Simulation summary

r²SCAN+U gives tetragonal FeNiTl2F6 in I4/mmm a net magnetization of 0.20 Bohr magnetons per atom.
DFT (r2SCAN) predicts that tetragonal UNa2F8 in I4/mmm has a n(U 6d) per atom summed over filled states of 1.3, a centre of gravity of the occupied U 6d states with respect to the top of the valence band of -3.12 eV, a n(U 5f) per atom summed over filled states of 2.2, a centre of gravity of the occupied U 5f states with respect to the top of the valence band of -1.94 eV, a n(F 2p) per atom summed over filled states of 5.4 and a centre of gravity of the occupied F 2p states with respect to the top of the valence band of -1.63 eV.
DFT (r2SCAN) gives cubic AlEuNaH6 in F-43m a mean net atomic charge of Na from Bader analysis of 0.87 e, a mean net atomic charge of Eu from Bader analysis of 1.45 e, a mean net atomic charge of Al from Bader analysis of 2.35 e and a mean net atomic charge of H from Bader analysis of -0.78 e.
DFT (r2SCAN) gives monoclinic Sc6PTe3Se2 in C2/m an EFG tensor eigenvalue V_zz for P of -0.18 ×10²¹ V/m², an EFG asymmetry (P) of 0.87, an EFG tensor eigenvalue V_zz for Se of -2.58 ×10²¹ V/m² and an EFG asymmetry (Se) of 0.09.
DFT (r2SCAN) gives Sr2HfZrO6 in Fm-3m a G-modulus of 102 GPa, an E of 255 GPa, a Poisson coefficient of 0.25, a density ρ of 6.36 g cm⁻³, a bulk modulus B of 171 GPa and a universal anisotropy index A^U of 0.32.
DFT (r2SCAN) gives orthorhombic Ta2SrF11 in Ibam an absolute value of eQV_zz/h at the tantalum nucleus of 1845 MHz and a highest Ta NQR frequency of 375 MHz.
DFT (r2SCAN) predicts that Zr4Ir in I4/m has an interband ε_2 at 3 eV of 14 and an interband ε_2 at 5 eV of 11.
DFT (r2SCAN) predicts that hexagonal Al2RhY6 in P-62m has an EFG tensor eigenvalue V_zz for Rh of 14.3 ×10²¹ V/m², an EFG asymmetry (Rh) of 0.00, an EFG tensor eigenvalue V_zz for Al of 3.19 ×10²¹ V/m², an EFG asymmetry (Al) of 0.00, an absolute value of eQV_zz/h at the aluminum nucleus of 11.3 MHz and a highest Al NQR frequency of 3.39 MHz.
DFT (r2SCAN) gives orthorhombic RuNbB in Pmma an electronic density of states at the Fermi level N(E_F) of 0.52 per eV per atom.
DFT (r2SCAN) gives tetragonal Al5NiMnZr in I4mm a m(Zr) of 0.06 Bohr magnetons, a m(Mn) of 3.02 Bohr magnetons and a m(Ni) of 0.20 Bohr magnetons.
DFT (r2SCAN) gives tetragonal AuPd14Cr in P4/mmm a formation energy of -0.05 eV atom⁻¹.
r²SCAN+rVV10 predicts that tetragonal PtK2I2Br4 in I4/mmm has a first-neighbor distance r(Pt–Br) of 2.48 Å, a first-neighbor distance r(Pt–I) of 2.67 Å and a first-neighbor distance r(K–I) of 3.70 Å.